Calculated properties

GaIn$_{3}$As$_{4}$ (space group #115), Ge atom occupying an In lattice site (Ge$_{\mathrm{In}}$) (site 3 of 3), 1 in 12
functional: LDA
remark: doubtful: it includes the strain energy of another functional's geometry
ΔE$_{sub}$: 0.85 eV

Cu$_{2}$MgSiS$_{2}$TeSe (space group #8)
functional: MACE-MPA-0 (machine-learned potential)
polycrystalline shear modulus in the Voigt-Reuss-Hill approximation: 21.03 GPa
Young's modulus (Voigt–Reuss–Hill average): 56.18 GPa
highest Gamma-point phonon wavenumber of the calculated cell: 416.9 cm-1
excess enthalpy over a mechanical mixture of Fmm2 MgCu$_{2}$SiS$_{2}$Se$_{2}$ and Fmm2 MgCu$_{2}$SiS$_{2}$Te$_{2}$: 4.944 meV per atom
Poisson's ratio from the Hill-averaged bulk and shear moduli: 0.336
isotropic aggregate V$_{P}$: 4.476 km s⁻¹

Sn$_{2}$Hf$_{2}$S$_{7}$Se (space group #6), neutral vacancy on the S sublattice (V$_{\mathrm{S}}$) (site 7 of 7), 24-atom cell
functional: r²SCAN+D3(BJ)
remark: doubtful
total spin magnetic moment of the cell: 0.222 μ_B
maximum site-projected spin moment: 0.038 μ_B

trirutile Bi$_{2}$MgO$_{6}$, W atom occupying a Mg lattice site (W$_{\mathrm{Mg}}$), 1 in 4
functional: r²SCAN
lattice parameter a: 4.900 angstrom
length of lattice vector c: 10.02 angstrom
average distance from the impurity site to the 6 nearest atoms: 1.939 angstrom
relative variation of the volume per atom: 4.790 %

Pd$_{4}$BaGe$_{4}$ (space group #87)
functional: r²SCAN
atomic volume: 20.0 Å3/atom

(110) ZnCo$_{4}$ surface (space group #87), 11.8 Å film
functional: HSE06
remark: doubtful: the cells may be in different spin or electronic states, so their differences needn't come from the stated change
electron work function: 3.74 eV

(001) Sn$_{2}$GeSi surface (space group #11), 14.0 Å film, hydrogen-capped
functional: r²SCAN
centre-to-centre vertical distance between the film's highest and lowest atoms other than hydrogen: 11.32 angstrom
shortest distance between non-H atoms: 2.389 angstrom

(110) AlNiRuMg surface (space group #216), 12.6 Å film
functional: MVS
remark: doubtful
D(E) averaged from about 0.2 eV below to about 0.2 eV above E$_{F}$: 0.617 states/eV per atom

(101) SnCa$_{4}$P surface (space group #123), 4.1 Å film
functional: LDA
remark: doubtful: it includes the strain energy of another functional's geometry
surface energy γ: 0.61 J m-2

TaHf$_{2}$TiSe$_{8}$ (space group #10)
functional: r²SCAN+D3(BJ)
D(E) averaged from about 0.4 eV below to about 0.4 eV above E$_{F}$: 0.331 states/eV per atom
polycrystalline shear modulus in the Voigt-Reuss-Hill approximation: 26.97 GPa
Young's modulus (Voigt–Reuss–Hill average): 65.16 GPa
Poisson's ratio from the Hill-averaged bulk and shear moduli: 0.208

(001) CoFe$_{2}$ surface (space group #69), 5.9 Å film
functional: LDA
D(E) averaged from about 0.2 eV below to about 0.2 eV above E$_{F}$: 0.970 states/eV per atom
electron spin polarization in an energy window around E$_{F}$: -66.73 %
maximum site-projected spin moment: 2.778 μ_B

BaSr3Zn2 (space group P4mm)
functional: BEEF-vdW
calculated E$_{g}$: 0.00 eV

RhCuNb$_{10}$ (space group #12)
functional: LDA
D(E) averaged from about 0.4 eV below to about 0.4 eV above E$_{F}$: 0.978 states/eV per atom

Al$_{4}$AuPt (space group #123), Cd atom occupying an Al lattice site (Cd$_{\mathrm{Al}}$), 1 in 16
functional: WC
remark: doubtful: it includes the strain energy of another functional's geometry
ΔE$_{sub}$: 0.99 eV

LaPt2Ge (space group Pnma), (110) surface, 7.7 Å film
functional: PET-OMat-S (machine-learned potential)
surface energy γ: 0.91 J m-2

GaTi$_{2}$N MAX phase, Mo atom occupying a Ti lattice site (Mo$_{\mathrm{Ti}}$), 1 in 16
functional: PET-OMat-S (machine-learned potential)
ΔE$_{sub}$: 1.63 eV

Ru$_{2}$MnW (space group #225), Nb atom occupying a W lattice site (Nb$_{\mathrm{W}}$), 1 in 8
functional: PET-OMat-S (machine-learned potential)
ΔE$_{sub}$: -0.79 eV

beta-As$_{2}$Te$_{3}$ (space group #166), Al atom occupying a Te lattice site (Al$_{\mathrm{Te}}$) (3-fold site), 1 in 21
functional: HSE06
calculated largest eigenvalue gap in the neighborhood of the Fermi level: 0.556 eV
calculated E$_{LUMO}$ − E$_{HOMO}$: 0.000 eV
experiment: undoped As2Te3 (amorphous): optical gap = 0.82 eV (298 K, Tauc extrapolation, quadratic law, optical absorption)

InAl2Sb3 (space group Cc), (010) surface, 13.3 Å film
functional: r²SCAN
valence band maximum below the vacuum level: 4.96 eV

(100) SnPt$_{2}$MgSr surface (space group #119), 4.3 Å film
functional: PBEsol
calculated E$_{g}$: 0.00 eV

MnTe$_{2}$ (space group #164), Al atom occupying a Mn lattice site (Al$_{\mathrm{Mn}}$), 1 in 9
functional: MS-B86bl
D(E) averaged from about 0.4 eV below to about 0.4 eV above E$_{F}$: 0.401 states/eV per atom
electron spin polarization in an energy window around E$_{F}$: 50.82 %
total spin magnetic moment of the cell: 24.58 μ_B
maximum site-projected spin moment: 3.514 μ_B

RhCaGe$_{3}$ (space group #107)
functional: PBEsol
D(E) averaged from about 0.4 eV below to about 0.4 eV above E$_{F}$: 0.368 states/eV per atom

Al$_{6}$CuPd$_{5}$ (space group #10), neutral O in an interstitial position (O$_{\mathrm{i}}$), 24-atom cell
functional: HSE03
D(E) averaged from about 0.4 eV below to about 0.4 eV above E$_{F}$: 0.217 states/eV per atom

K2IrO4 (space group C2/m), (001) surface, 17.4 Å film
functional: BEEF-vdW
remark: doubtful: the run may have ended in a false, metastable or unconverged electronic or spin state
net magnetic moment μ: 0.04 Bohr magnetons per atom

(001) In$_{2}$PdZr surface (space group #63), 6.9 Å film
functional: HSE06
electron work function: 4.00 eV

tetrataenite (FeNi), Ag atom occupying a Fe lattice site (Ag$_{\mathrm{Fe}}$), 1 in 16
functional: r²SCAN+rVV10
D(E) averaged from about 0.4 eV below to about 0.4 eV above E$_{F}$: 0.630 states/eV per atom
electron spin polarization in an energy window around E$_{F}$: -58.42 %
total spin magnetic moment of the cell: 54.02 μ_B
maximum site-projected spin moment: 3.041 μ_B

GaZn$_{2}$SrGe (space group #42)
functional: r²SCAN
atomic volume: 20.0 Å3/atom

CrNbN (space group #129), neutral vacancy on the N sublattice (V$_{\mathrm{N}}$), 24-atom cell, from the pure elements
functional: AM05
remark: doubtful: it includes the strain energy of another functional's geometry
formation energy: 3.15 eV

(100) CuCo$_{2}$Ti$_{2}$ surface (space group #127), 13.3 Å film
functional: PBEsol
D(E) averaged from about 0.2 eV below to about 0.2 eV above E$_{F}$: 0.901 states/eV per atom

As3Se2 (space group R-3m), Pb substituting for As (3-fold site), 1 in 21
functional: AM05
D(E) averaged from about 0.4 eV below to about 0.4 eV above E$_{F}$: 0.306 states/eV per atom

(010) TlCsTeSe$_{2}$ surface (space group #12), 8.1 Å film
functional: r²SCAN+rVV10
surface energy γ: 0.33 J m-2

Cu2HfS3 (space group P21/m)
functional: HSE06
atomic volume: 19.6 Å3/atom